Calculated properties

CeScBr6 (P-31m) by r²SCAN+rVV10 -> net magnetization 0.1 μ_B/atom
CrNbSe4 (P-6m2) by r²SCAN+rVV10 -> average Bader volume per Cr atom 10.5 Å3, average Bader volume per Nb atom 13.7 Å3, average Bader volume per Se atom 26.3 Å3
Na2LaPuO6 (P21/c) by DFT (r2SCAN) -> hole mass along an axis tilted 10° from [10−1] 4.7 mₑ, m_h* (∥ b) 7.6 mₑ, valence-band hole effective mass at an angle of 26° to the reciprocal axis c* 8.0 mₑ
AgAuSe4 (P21/m) by r²SCAN+rVV10 -> interband contribution to ε_2 at 3 eV 15, interband contribution to ε_2 at 5 eV 6.7
BaCuIn3 (I4mm) by DFT (r2SCAN) -> Re ε_r at 633 nm wavelength -5.7, imaginary relative permittivity (2nk) at 633 nm 15
C10H12BrNO3 (P21) by r²SCAN+rVV10 -> elastic tensor component C11 26.1 GPa, elastic tensor component C12 7.2 GPa, elastic tensor component C13 15.9 GPa, elastic tensor component C22 13.7 GPa, elastic tensor component C23 7.8 GPa, elastic tensor component C33 31.8 GPa
SrLaCuSe3 (Cmcm) by r²SCAN+rVV10 -> EFG tensor eigenvalue V_zz for Sr -3.30 ×10²¹ V/m², η of the EFG at Sr 0.52, magnitude of e²qQ/h at the Sr site 24.3 MHz, highest-frequency Sr NQR line 3.96 MHz, EFG tensor eigenvalue V_zz for La 2.66 ×10²¹ V/m², η of the EFG at La 0.35
YScAg2 (P4/mmm) by DFT (r2SCAN) -> EFG tensor eigenvalue V_zz for Y 1.66 ×10²¹ V/m², η of the EFG at Y 0.00, EFG tensor eigenvalue V_zz for Sc -0.41 ×10²¹ V/m², η of the EFG at Sc 0.00, magnitude of e²qQ/h at the Sc site 2.17 MHz, highest-frequency Sc NQR line 0.466 MHz
LaNiIn (P-62m) by DFT (r2SCAN) -> formation energy -0.5 eV/atom
MgTiNi2Sb2 (I-42d) by DFT (r2SCAN) -> energy above the ground-state hull 0.0 meV/atom, E_coh 4.09 eV/atom, density ρ 6.81 g/cm³, formation energy E_f calculated with spin–orbit coupling (SOC) -0.618 eV/atom
GaBi (C2/m) by r²SCAN+rVV10 -> bulk modulus K 53 GPa
Sm3CoAlS7 (P63) by DFT (r2SCAN) -> hole effective mass in the ab plane 14 mₑ, m*_h,∥c 2.6 mₑ